First-principles data

| Compound | Symmetry | Functional | Result |
|---|---|---|---|
| CaZr4Zn5 | P4/mmm | PET-OMAD-S (machine-learned potential) | shear modulus (Hill average) 32.83 GPa; Young's modulus (Hill average) 87.61 GPa; elastic constant C11 104.5 GPa; elastic constant C12 79.40 GPa; elastic constant C13 78.08 GPa; elastic constant C33 113.3 GPa |
| Ni3CN | Cmcm | SevenNet-0 (machine-learned potential) | shear modulus (Hill average) 19.87 GPa; Young's modulus (Hill average) 58.12 GPa; highest zone-centre vibration of the computed cell 425.2 cm⁻¹; Poisson's ratio (Hill average) 0.462; longitudinal speed of sound in a polycrystal 6.113 km/s; transverse speed of sound in a polycrystal 1.618 km/s |
| Hf2N2Se | Immm | SevenNet-l3i5 (machine-learned potential) | shear modulus (Hill average) 41.13 GPa; Young's modulus (Hill average) 109.6 GPa; Poisson's ratio (Hill average) 0.333; longitudinal speed of sound in a polycrystal 4.362 km/s; transverse speed of sound in a polycrystal 2.184 km/s; elastic Debye temperature 279.0 K |
| V9Ir | C2/m | MACE-MPA-0 (machine-learned potential) | shear modulus (Hill average) 60.22 GPa; Young's modulus (Hill average) 164.7 GPa; Poisson's ratio (Hill average) 0.368; longitudinal speed of sound in a polycrystal 5.993 km/s; transverse speed of sound in a polycrystal 2.740 km/s; elastic Debye temperature 386.4 K |
| W5Cr | C2/m | MACE-MPA-0 (machine-learned potential) | shear modulus (Hill average) 138.8 GPa; Young's modulus (Hill average) 367.8 GPa; Poisson's ratio (Hill average) 0.325; longitudinal speed of sound in a polycrystal 5.527 km/s; transverse speed of sound in a polycrystal 2.816 km/s; elastic Debye temperature 377.9 K |
| MgZn3S3Te | Pm | PBEsol | shear modulus (Hill average) 25.27 GPa; Young's modulus (Hill average) 66.98 GPa; Poisson's ratio (Hill average) 0.325 |
| K2HfZrO6 | Cm | r2SCAN | shear modulus (Hill average) 47.26 GPa; Young's modulus (Hill average) 124.1 GPa; energy of mixing from KHfO3 and KZrO3 in the C2/m structure -0.050 meV/atom; Poisson's ratio (Hill average) 0.313; longitudinal speed of sound in a polycrystal 5.805 km/s; transverse speed of sound in a polycrystal 3.031 km/s |
| BaAu2Bi4 | P4_2/mnm | MACE-MPA-0 (machine-learned potential) | shear modulus (Hill average) 12.53 GPa; Young's modulus (Hill average) 34.65 GPa; elastic constant C11 66.64 GPa; elastic constant C12 42.54 GPa; elastic constant C13 39.97 GPa; elastic constant C33 63.11 GPa |